According to HSE06, Cu<sub>6</sub>BiSbSe<sub>8</sub> (space group Amm2, no. 38) (remark: doubtful: it includes the strain energy of another functional's geometry) has an enthalpy of mixing ΔH<sub>mix</sub> from the Pmm2 end members Cu<sub>3</sub>SbSe<sub>4</sub> and Cu<sub>3</sub>BiSe<sub>4</sub> of -4.010 meV atom⁻¹.